- barium platinum arsenide Ba3Pt4As4 (#71): r2SCAN V/N 23.9 Å^3/atom
- calcium scandium oxide Ca3Sc4O9 (#146): r2SCAN K_0 145 GPa
- Rb3NbTe2Se2 (Fmm2): r2SCAN+rVV10 net magnetic moment μ 0.00 μB/atom
- Li3MgAg6 intermetallic (#11): r2SCAN ΔE_f -0.14 eV per atom
- strontium zinc silicide Sr2ZnSi (#11): r2SCAN K_0 35 GPa
- beryllium oxide BeO (#223): DD-RSH-CAM theoretical energy band gap 9.62 eV; vs observed: BeO (P63mc): band gap = 10.6 eV
- AlScCO(10-10) surface (#186): r2SCAN E_vac − E_VBM 4.14 eV
- NbPrNaKO5(0 0 1) surface (#129): r2SCAN surface energy 0.63 J/m2
- ZnHfN2 (P3m1): r2SCAN net magnetic moment μ 0.00 μB/atom
- LiTiO5As (#62): HSE06 theoretical energy band gap 5.19 eV
- Ca3Al2As4 (C2/c): HSE06 theoretical minimum direct energy gap 1.69 eV, theoretical E_g (with SOC) 1.66 eV
- platinum zinc arsenide Pt5ZnAs (#123), (0 0 1) surface plane: r2SCAN surface energy 1.16 J/m2
- Ag2GeS3 (#36), gap: HSE06, wavelength: 589, thickness: 500: r2SCAN with independent particles and HSE06's gap, where absorption reaches 1 per μm (remark: by direct transitions alone, 0.19 eV above the indirect gap) photon energy at α = 1 × 10⁴ cm⁻¹ 1.82 eV
- Sc2CoAgSn2 intermetallic (#26): r2SCAN+rVV10 largest local moment 1.58 Bohr magnetons, J_s 0.00 T, magnitude of the spin polarisation of the Fermi-level density of states 0.00 %, energy change from FM to the most stable non-FM ordering -23 meV per magnetic atom
- gadolinium nickel telluride Gd4NiTe2 (#62): r2SCAN ΔE_f -1.01 eV per atom
- lithium calcium nickel germanide LiCaNi2Ge2 (#164), (0001) surface plane: learned potential, on a structure that it relaxed and DFT didn't E_ads of CO (MLIP energy and geometry, no DFT relaxation) -0.98 eV
- lanthanum zinc oxide La4Zn2O (#227): r2SCAN K_0 56 GPa
- La2MnTiO6 (P21/c), neutral O vacancy: r2SCAN vacancy-induced change in total magnetic moment 0.00 Bohr magnetons
- Th2Ir4Ga3 intermetallic (#64): phonons alone in r2SCAN, at 300 K electron mean free path λ at 300 K (r2SCAN) 3.7 nm
- Zr2C (P-3m1), (01-13) surface: r2SCAN surface energy 1.75 J/m2
- yttrium indium antimonide YIn15Sb16 (#8), (0 1 0) surface plane: r2SCAN+rVV10 surface energy 0.48 J/m2
- ordered Hg0.5Zn0.5Se (#160): rev-vdW-DF2 density ρ 6.68 g/cm3, formation energy with respect to competing phases 38 meV/atom, DOS at E_F 0.01 per eV per atom
- La2Mg5Zn12 intermetallic (#166): r2SCAN+rVV10 K_0 68 GPa
- V6CoNi intermetallic (#200): r2SCAN theoretical energy band gap 0.00 eV
- manganese aluminum boride Mn3Al2B2 (#65), (1 7 0) surface plane: r2SCAN surface energy 2.23 J/m2
- hafnium titanium carbide Hf12Ti36C25 (#162), non-spin-polarized: r2SCAN density ρ 6.80 g/cm3, cohesive energy per atom 6.67 eV per atom, DOS at E_F 0.63 per eV per atom
- Cu5Ge2Se7(1 1 -1) surface (#5): r2SCAN surface energy 0.48 J/m2
- BaPd4Bi12 intermetallic (#204), (1 0 0) surface plane, slab: large: r2SCAN r2SCAN-calculated hydrogen adsorption energy ΔE_H 0.23 eV, CO adsorption energy (r2SCAN) -0.60 eV, atomic hydrogen adsorption energy minus CO adsorption energy from the r²SCAN meta-GGA 0.83 eV
- cesium yttrium zinc selenide CsYZnSe3 (#63): r2SCAN+rVV10 crystal elongation from the Wulff construction 1.18, equilibrium morphology flatness 1.323, surface area fraction of the dominant form on the equilibrium crystal shape 42 %, weighted surface energy of the Wulff shape 0.46 J/m2, energy of formation of a 5 nm nanocrystal -1.551 eV per atom, particle sphericity from the Wulff construction 0.88
- calcium scandium telluride CaSc2Te4 (#10), (0 0 1) surface plane: r2SCAN+rVV10 surface energy 0.57 J/m2
- UPtZn intermetallic (#62), neutral missing zinc atom (V_Zn): r2SCAN vacancy-induced change in total magnetic moment 0.07 Bohr magnetons
- LiRu2B2 (P4/mbm), (100) surface: r2SCAN molecular H2O adsorption energy (DFT, r2SCAN) -0.85 eV